Simulation summary

According to r²SCAN+U, BaCrF<sub>7</sub>Mg (space group P2<sub>1</sub>/c, monoclinic) has a hole mass (at 10° from [101]) of 45 m_e. According to r²SCAN+U, Ba2Co2F11 (space group P32) has a hole mass (along c) of 39 m_e. At the r²SCAN level, Cs<sub>3</sub>NaNp<sub>2</sub>O<sub>9</sub> (space group P-3m1, trigonal) shows a hole mass (in the ab plane) of 3.0 m_e and a hole mass (along c) of 4.4 m_e. According to r²SCAN, O<sub>5</sub>PuSc (space group C2/c, monoclinic) has a hole mass (normal to the bc plane) of 1.0 m_e, a hole mass (along b) of 9.8 m_e and a hole mass (along c) of 13 m_e. At the r²SCAN+rVV10 level, Cs<sub>3</sub>LiPu<sub>2</sub>Se<sub>6</sub> (space group C2/m, monoclinic) shows a hole mass (along b) of 4.8 m_e, a hole mass (along a) of 6.1 m_e and a hole mass (normal to the ab plane) of 32 m_e. According to r²SCAN+U+rVV10, RbKCo2Br8 (space group P1) has a hole mass (at 12° from c) of 5.9 m_e, a hole mass (at 11° from a) of 13 m_e and a hole mass (at 5° from the normal to the ac plane) of 27 m_e. At the r²SCAN+U level, B<sub>2</sub>FeO<sub>4</sub> (space group P-1, triclinic) shows a hole mass (at 38° from the normal to the bc plane) of 9.4 m_e and a hole mass (at 27° from the normal to the ab plane) of 31 m_e. According to r²SCAN, F<sub>5</sub>PdRb<sub>2</sub> (space group P4/mmm, tetragonal) has a hole mass (along c) of 0.17 m_e. At the r²SCAN+rVV10 level, C<sub>8</sub>H<sub>5</sub>F<sub>2</sub>N<sub>3</sub>S (space group P2<sub>1</sub>/c, monoclinic) shows a hole mass (along b) of 5.9 m_e and a hole mass (at 2° from the normal to the ab plane) of 39 m_e. At the r²SCAN+U level, ZnVSi2O6 (space group C2/c) shows a hole mass (at 5° from c) of 12 m_e. At the r²SCAN level, K<sub>3</sub>O<sub>8</sub>P<sub>2</sub>Sr (space group C2/m, monoclinic) shows a hole mass (at 12° from [101]) of 9.9 m_e, a hole mass (along b) of 15 m_e and a hole mass (at 5° from [10−1]) of 29 m_e. At the r²SCAN level, EuGe<sub>2</sub>K<sub>3</sub>O<sub>7</sub> (space group P6<sub>3</sub>/mmc, hexagonal) shows a hole mass (in the ab plane) of 15 m_e and a hole mass (along c) of 37 m_e. At the r²SCAN+rVV10 level, C6H10N4 (space group P21/c) shows a hole mass (at 13° from [10−1]) of 3.0 m_e, a hole mass (at 8° from [101]) of 5.3 m_e and a hole mass (along b) of 14 m_e. According to r²SCAN, B<sub>3</sub>H<sub>8</sub>K (space group P2<sub>1</sub>/m, monoclinic) has a hole mass (along b) of 1.5 m_e, a hole mass (along [101]) of 1.7 m_e and a hole mass (at 3° from [10−1]) of 8.5 m_e. At the r²SCAN+rVV10 level, C<sub>9</sub>H<sub>18</sub>AgClN<sub>6</sub>S<sub>3</sub> (space group R3c, rhombohedral) shows a hole mass (along c) of 0.53 m_e. According to r²SCAN, Fr<sub>3</sub>H<sub>7</sub>W (space group Fmm2, orthorhombic) has a hole mass (along b) of 7.7 m_e and a hole mass (along c) of 8.1 m_e.